gaseous W(PF3)4⁺, doublet, cation of: tetrakis(trifluorophosphine)tungsten by ωB97X-D3(BJ) → energy of zero-point vibrations 1.202 eV